Calculated properties

r²SCAN run on ZrV4Ru5 [P4/mmm] finished: E_f = -0.36 eV/atom
r²SCAN run on KNO3 phase IV [Pnma] finished: E_f = -1.04 eV/atom; vs lab value: formation enthalpy -492.8 kJ/mol (orthorhombic, 298 K)
r²SCAN run on Ba2Au5Ga4 [Fmmm] finished: E_f = -0.54 eV/atom
r²SCAN run on Ce2BiON [I-4m2] finished: E_f = -2.18 eV/atom
r²SCAN run on SrCu5 [F-43m] finished: E_f = 0.09 eV/atom
r2SCAN+rVV10 run on K3Ce3InSe8 [R-3m] finished: E_f = -1.70 eV/atom
r2SCAN+rVV10 run on Rb3Ca2Br6F [I4/mmm] finished: E_f = -2.37 eV/atom
r²SCAN run on FeRh6Ga5 [Cmmm] finished: E_f = -0.67 eV/atom
r²SCAN run on ordered RbHg1.5Zn0.5F6 [R-3m] finished: E_f = -1.92 eV/atom
r²SCAN run on La2Mg2Sb2N [I4/mmm] finished: E_f = -1.17 eV/atom
r²SCAN run on PbMgPuO6 [P-31c] finished: E_f = -2.08 eV/atom
r²SCAN run on InTi3S6 [R-3] finished: E_f = -1.38 eV/atom
r²SCAN run on Sr2YPt4Ge3 [P-4m2] finished: E_f = -0.93 eV/atom
r2SCAN+rVV10 run on RbPbCuBr4 [P2_1/m] finished: E_f = -1.12 eV/atom
r²SCAN run on Sr2Zn [Pnma] finished: E_f = -0.09 eV/atom
r²SCAN run on CeNi5B2 [Immm] finished: E_f = -0.39 eV/atom